First-principles data

C impurity atom in an interstitial site of the asymmetric 33.6° Σ33 (-2 -13 5)/(-3 -3 2) GB in bcc Mo, site ranked 48 of 76 from the most stable by a learned potential, 0.72 solute atoms per nm²; r2SCAN + Landauer transport (remark: this method missed its lab check on pure metals' clean boundaries); segregation-induced change in GB specific resistance: 0.078 fΩ m²; Sharvin-corrected specific resistance: 0.916 fΩ m²; mean electron reflectivity seen from the (-2 -13 5) grain: 53.0 %; mean electron reflectivity seen from the (-3 -3 2) grain: 52.3 %; Landauer conductance per unit area: 0.5748 ×10¹⁵ S/m²
(21-31) twin in hcp Ru with C atoms at the boundary, interstitial, 3.21 solute atoms per nm²; PBEsol + Landauer transport (remark: the same calculation in r2SCAN missed its lab check on pure metals' clean boundaries; may not be converged); segregation-induced change in GB specific resistance: -0.051 fΩ m²; Sharvin-corrected specific resistance: 0.716 fΩ m²; mean electron reflectance: 51.9 %; Landauer conductance per unit area: 0.7250 ×10¹⁵ S/m²
Mg at the Σ3(112)[1-10] symmetric tilt GB in fcc Cu, substituting for Cu, 1.6 solute atoms per nm²; LAK + Landauer transport (remark: the same calculation in r2SCAN missed its lab check on pure metals' clean boundaries; may not be converged); segregation-induced change in GB specific resistance: 0.030 fΩ m²; Sharvin-corrected specific resistance: 0.139 fΩ m²; mean electron reflectance: 13.5 %; Landauer conductance per unit area: 0.9718 ×10¹⁵ S/m²